First-principles data

r²SCAN+U run on LiFeSiO4 [R3] finished: magnetization M = 0.0 μB/atom
r²SCAN+rVV10 run on CdZnSn2N4 (cadmium zinc tin nitride) [Pc] finished: magnetization M = 0.0 μB/atom
r²SCAN run on Cu3Al [I4/mmm] finished: magnetization M = 0.0 μB/atom
r²SCAN+rVV10 run on PbHg6Al8Te20 (lead mercury aluminum telluride) [P1] finished: magnetization M = 0.0 μB/atom
r²SCAN run on PtReN2 (platinum rhenium nitride) [P-6m2] finished: magnetization M = 0.0 μB/atom
r²SCAN+rVV10 run on MgCu2GeSe4 [I-42m] finished: magnetization M = 0.0 μB/atom
HSE06 run on LaV15F48 (lanthanum vanadium fluoride) [R-3] (remark: the magnetic order is undecided) finished: magnetization M = 0.4 μB/atom
r²SCAN run on Fe-Pt compound Fe5Pt4 [I4/mmm] finished: magnetization M = 1.9 μB/atom
r²SCAN run on Y2AlC [P63/mmc] (remark: the magnetic order is undecided) finished: magnetization M = 0.1 μB/atom
r²SCANh run on Ti4Sn11MoO32 [Fmmm] (remark: the magnetic order is undecided) finished: magnetization M = 0.0 μB/atom
r²SCAN run on germanium arsenide (GeAs) [C2/m] finished: magnetization M = 0.0 μB/atom
r²SCAN run on Mn12P23N [P1] finished: magnetization M = 0.0 μB/atom